[r2SCAN+rVV10] α-quartz SiO2(10-10) carrying 7.6 nm⁻² of vicinal silanols, surface O atom (bonded to H and Si, and to Al of the adsorbate; donating an H bond to O; 0.1 Å below the adsorbate-free surface's top heavy atom) beside intact adsorbed AlCl3, coverage 0.76 per nm²: bond length O-H = 1.04 Å, bond length O-Si = 1.66 Å, bond length O-Al (to the adsorbate) = 1.85 Å, hydrogen-bond length from H to its acceptor (donated to O) = 1.46 Å
[r2SCAN+rVV10] amorphous Ta2O5 with 4.7 OH groups/nm², surface O atom (bonded to H and Ta, and to Al of the adsorbate; 0.8 Å below the adsorbate-free surface's top heavy atom; one of 2 alike) beside the adsorbed product of the step O-H* + AlCl3 → O-AlCl2* + HCl, coverage 0.79 per nm² (remark: one small patch, and a learned potential made the glass; the surface is metastable, as it has a lower form; the product may have lower forms): bond length O-H = 0.96 Å, bond length O-Ta = 2.08 Å, bond length O-Al (to the adsorbate) = 1.87 Å
[r2SCAN+rVV10] hydroxylated wurtzite ZnO(10-10), with 3.0 terminal OH, 3.0 bridging OH and 3.0 H2O per nm², surface O atom (bonded to H and Zn, and to Al of the adsorbate; 0.2 Å above the adsorbate-free surface's top heavy atom) beside the adsorbed product of the step O-H* + AlMe2(OiPr) → O-AlMe(OiPr)* + CH4, coverage 0.75 per nm² (remark: the product may have lower forms): bond length O-H = 0.96 Å, bond length O-Zn = 1.96 Å, bond length O-Al (to the adsorbate) = 1.81 Å
[r2SCAN+rVV10] Pt(111) (clean surface), O atom (bonded to H and C, and to Pt of the surface) of intact adsorbed EtOH, coverage 0.94 per nm²: bond length O-H = 0.97 Å, bond length O-C = 1.46 Å, bond length O-Pt (to the surface) = 2.28 Å, height above the adsorbate-free surface's top heavy atom = 2.3 Å
[r2SCAN+rVV10] amorphous InGaZnO4 with 6.9 OH per nm², O atom (in C2H7O3Sn; bonded to H and Sn) of the adsorbed product of the step O-Sn(OMe)3* + H2O → O-Sn(OH)(OMe)2* + MeOH (earlier: Sn(OMe)4 monomer binds at O-H and loses OMe as MeOH), coverage 0.86 per nm² (remark: one small patch, and a learned potential made the glass; the surface is metastable, as it has a lower form; the product may have lower forms): bond length O-H = 0.96 Å, bond length O-Sn = 1.95 Å, height above the adsorbate-free surface's top heavy atom = 2.7 Å
[r2SCAN+rVV10] hydroxylated (-111) surface of monoclinic ZrO2 with 4.5 bridging OH groups per nm², surface O atom (bonded to H and 2 Zr; donating an H bond to O; 0.3 Å below the adsorbate-free surface's top heavy atom) beside intact adsorbed SiMe3(OEt), coverage 0.75 per nm² (remark: a bond of the surface opens): bond length O-H = 0.96 Å, shortest bond length O-Zr = 2.19 Å, longest bond length O-Zr = 2.36 Å, hydrogen-bond length from H to its acceptor (donated to O) = 2.04 Å
[r2SCAN+rVV10] hydroxyl-terminated MgO(111) with 13.1 bridging OH groups per square nanometer, surface O atom (bonded to H and 2 Mg, and to Mo of the adsorbate; donating 2 H bonds to O; 0.5 Å above the adsorbate-free surface's top heavy atom) beside intact adsorbed MoO2Cl2, coverage 1.09 per nm² (remark: a bond of the surface opens): bond length O-H = 0.98 Å, bond length O-Mg = 2.34 Å, bond length O-Mo (to the adsorbate) = 2.09 Å, shortest hydrogen-bond length from H to its acceptor (donated to O) = 2.05 Å
[r2SCAN+rVV10] bare rutile-phase TiO2 (110) substrate, surface O atom (bonded to H and 2 Ti; level with the adsorbate-free surface's top heavy atom) beside reacted HCOOH (split into CHO2 (on Ti) and H (on O)), coverage 0.87 per nm² (remark: other products may be lower): bond length O-H = 0.96 Å, shortest bond length O-Ti = 2.01 Å, longest bond length O-Ti = 2.03 Å
[r2SCAN+rVV10] hydroxylated α-Al2O3(0001) (15.3 bridging OH/nm²), surface O atom (bonded to H and 2 Al, and to Ni of the adsorbate; donating 2 H bonds to O; level with the adsorbate-free surface's top heavy atom; one of 2 alike) beside the adsorbed product of the step O-H* + NiCp2 → O-Ni(C5H5)* + CpH, coverage 0.73 per nm² (remark: the product may have lower forms): bond length O-H = 0.98 Å, shortest bond length O-Al = 1.83 Å, longest bond length O-Al = 2.03 Å, bond length O-Ni (to the adsorbate) = 2.11 Å, shortest hydrogen-bond length from H to its acceptor (donated to O) = 1.98 Å
[r2SCAN+rVV10] hydroxylated (-111) surface of monoclinic HfO2 with 2.3 terminal and 2.3 bridging OH groups per nm², surface O atom (bonded to H and Hf, and to Si of the adsorbate; 0.2 Å above the adsorbate-free surface's top heavy atom) beside intact adsorbed SiCl2, coverage 0.76 per nm² (remark: at best metastable, as a reacted form is lower): bond length O-H = 0.98 Å, bond length O-Hf = 2.24 Å, bond length O-Si (to the adsorbate) = 1.79 Å